Computed values

With r2SCAN meta-GGA, we obtain for Sc2Mo3O12 (Pbcn) a shear modulus of 24 GPa and a Young's modulus of 57 GPa. Calculations on TlPbMn2SeBr5 (No. 38) with r2SCAN+U+rVV10 yield a shear modulus of 15 GPa and a Young's modulus of 40 GPa.